Simulation summary

* CsHF in C2/m, under uniaxial strain of +1.5% in the [100] direction, other dimensions fixed: LDA (remark: doubtful: it relaxed to a cell whose proportions differ from the given one's by over 8%) E_strain 0.877 meV atom⁻¹, tension-positive uniaxial stress 0.870 GPa
* BeZn3Te4 in I-42m, biaxially strained by +2% in the (001) plane, cell otherwise fixed: WC E_strain 6.656 meV atom⁻¹, mean in-plane stress σ∥ (positive = tensile) 2.191 GPa
* MgCN2 in R-3m, +1% uniaxial strain along [0001]: CHGNet 0.3.0 (machine-learned potential) E_strain 0.834 meV atom⁻¹, tension-positive uniaxial stress 2.234 GPa
* Ra2LaSbO6 in R-3, under uniaxial strain of +1.5% in the [11-20] direction, other dimensions fixed: GGA-PBEsol E_strain 2.265 meV atom⁻¹, tension-positive uniaxial stress 2.891 GPa
* KBe2BO3F2 in R32, biaxial ε∥ = -2.25%, (10-10) plane: GGA-PBEsol E_strain 4.917 meV atom⁻¹, mean in-plane stress σ∥ (positive = tensile) -3.014 GPa
* ceria (CeO2) in Fm-3m, +4.5% shear strain between [001] and [110]: PET-OMat-S (machine-learned potential) E_strain 4.253 meV atom⁻¹, σ_shear 2.197 GPa
* CaBi2O6 in P-31m, biaxial ε∥ = +0.5%, (0001) plane: BLYP+D3(BJ) (remark: doubtful: it relaxed to a cell whose proportions differ from the given one's by over 8%) E_strain 0.447 meV atom⁻¹, mean in-plane stress σ∥ (positive = tensile) 0.911 GPa
* D022 tantalum trialuminide, biaxially strained by +2% in the (001) plane, cell otherwise fixed: EAM (force field) E_strain 10.24 meV atom⁻¹, mean in-plane stress σ∥ (positive = tensile) 4.446 GPa